Computed values

Within the study of a defect (r²SCAN, against HSE06's band edges, with one trapped carrier's self-interaction removed), Ag on Zn's site in CaZnOS (space group P63mc) is found to have a defect's formation energy in mid-gap, under the growth that favours it of 0.99 eV.

orthorhombic yttrium bismuth oxide (Y$_3$BiO$_7$) (space group Cmcm, No. 63) was studied in r²SCANh, where its net magnetic moment equals 0.00 μB per atom.

Within r²SCAN+rVV10, tetragonal intermetallic Lu$_2$IrIn (space group P4/mmm, No. 123) is found to have a density of 12.68 g/cm³, an energy above competing phases of 15 meV/atom, a cohesive energy of 5.66 eV/atom and a states at Fermi level of 0.52 per eV per atom.

Within r²SCAN+rVV10, tetragonal titanium indium gallium antimonide (TiIn$_7$Ga$_8$Sb$_{16}$) (space group I-42m, No. 121) (remark: the magnetic order is undecided) is found to have a largest atomic moment of 0.89 μB, a magnetisation of 0.01 T and a lead of parallel spins over the best other order of 0.0 meV per magnetic atom.

Ag4Zn7In4SnTe16 (space group I-4) was studied in HSE06, where its volume equals 32.5 Å³ per atom.

cubic barium iridium silver hydride (BaIrAgH$_6$) (space group F-43m, No. 216) was studied in HSE06, where its theoretical least direct gap equals 4.63 eV.

a (1 0 0)-oriented tetragonal intermetallic TiTa$_8$ surface (space group I4/mmm, No. 139) was studied in PBEsol, where its surface energy equals 2.52 J/m².

rhombohedral Sc$_2$CO (space group R-3m, No. 166) was studied in PBEsol, where its density equals 4.19 g/cm³, its energy above competing phases equals 25 meV/atom and its states at Fermi level equals 0.08 per eV per atom.

Within r²SCAN, trigonal silver indium oxide (Ag$_5$In$_2$O$_6$) (space group P-31m, No. 162) is found to have a density of 7.81 g/cm³, an energy above competing phases of 27 meV/atom, a cohesive energy of 3.57 eV/atom and a states at Fermi level of 0.45 per eV per atom.

Within HSE06, monoclinic Na$_2$AsS$_3$ (space group C2/m, No. 12) is found to have a theoretical band gap of 3.07 eV.

monoclinic yttrium carbide (Y$_8$C$_5$) (space group C2/m, No. 12) was studied in r²SCAN, where its volume equals 20.9 Å³ per atom.

Within r²SCAN+rVV10, rhombohedral intermetallic Cu$_4$Zn$_3$Ga$_2$ (space group R-3m, No. 166) is found to have a net magnetic moment of 0.00 μB per atom.

monoclinic zirconium nitride (Zr$_5$N$_2$) (space group C2/c, No. 15) was studied in PBEsol, where its net magnetic moment equals 0.00 μB per atom.

Within r²SCAN+rVV10, brownmillerite Sr$_2$In$_2$O$_5$ (space group Ima2, No. 46) is found to have a mean electron effective mass of 0.34 electron masses.

Within r²SCAN, the (010) surface of Ho2Rh3Si5 (space group Ibam) is found to have a work function of 4.09 eV.

Within r²SCAN, rhombohedral barium niobium tungsten oxide (Ba$_4$Nb$_2$WO$_{12}$) (space group R-3m, No. 166) is found to have an electronic permittivity by r2SCAN of 4.51.

popovite (Cu$_5$O$_2$(AsO$_4$)$_2$) was studied in r²SCAN+U, where its density equals 5.30 g/cm³ and its energy above competing phases equals 8 meV/atom.

Within r²SCAN, orthorhombic titanium tungsten nitride (TiWN$_2$) (space group Pnma, No. 62) is found to have a volume of 10.0 Å³ per atom.

orthorhombic strontium gallium nitride (Sr$_3$Ga$_2$N$_4$) (space group Pnna, No. 52) was studied in HSE06 with spin-orbit coupling, where its theoretical band gap equals 2.81 eV.

Within r²SCAN, monoclinic ordered CsSe$_{0.5}$S$_{0.5}$ (space group P2$_1$/c, No. 14) is found to have a theoretical least direct gap of 2.15 eV.

Within r²SCAN, monoclinic cesium thallium oxide (CsTlO) (space group C2/m, No. 12) is found to have a net magnetic moment of 0.00 μB per atom.

Na15Ba12WAs16 (space group P1) was studied in r²SCAN+rVV10, where its largest atomic moment equals 0.41 μB, its magnetisation equals 0.00 T and its lead of parallel spins over the best other order equals -2 meV per magnetic atom.

orthorhombic samarium gallium oxide (Sm$_3$GaO$_6$) (space group Cmc2$_1$, No. 36) was studied in r²SCAN+rVV10, where its density equals 7.26 g/cm³ and its energy above competing phases equals -14 meV/atom.

Y3GaN2 (space group P63/mmc) was studied in HSE06, where its theoretical band gap equals 0.00 eV.

Within r²SCAN+rVV10, rhombohedral barium nitride (Ba$_2$N) (space group R-3m, No. 166) is found to have an elongation of the equilibrium shape of 1, a flatness of the equilibrium shape of 1.01, a mean surface energy of the equilibrium shape of 0.35 J/m² and a formation energy of a 5 nm particle of -0.536 eV per atom.

Within HSE06+D3, Cu2TeSe3 (space group P21) is found to have a theoretical band gap of 0.00 eV.

Within r²SCAN, triclinic scandium iridium tungsten oxide (Sc$_{17}$Ir$_6$WO$_{36}$) (space group P1, No. 1) is found to have a density of 6.32 g/cm³, an energy above competing phases of 160 meV/atom and a cohesive energy of 6.60 eV/atom.

Within r²SCAN, CuAu-ordered GaAs$_{0.5}$P$_{0.5}$ is found to have a volume of 21.4 Å³ per atom.

tetragonal barium tin oxide (Ba$_3$Sn$_2$O$_7$) (space group I4/mmm, No. 139) was studied in HSE06, where its least vertical distance from the electrons' band to the next, near its edge, in HSE06, up to 5 eV equals 1.83 eV.

Within r²SCAN+rVV10, hexagonal strontium indium arsenide (SrIn$_2$As$_2$) (space group P6$_3$/mmc, No. 194) is found to have a density of 5.52 g/cm³, an energy above competing phases of -61 meV/atom and a cohesive energy of 3.47 eV/atom.

tetragonal Sn$_8$Ge$_{56}$Cl (space group P-42m, No. 111) (ISPIN = 1) was studied in r²SCAN, where its formation energy equals 0.07 eV per atom.

Within r²SCAN, hexagonal intermetallic Ti$_4$Al$_3$ (space group P6/mmm, No. 191) is found to have a bulk modulus of 124 GPa.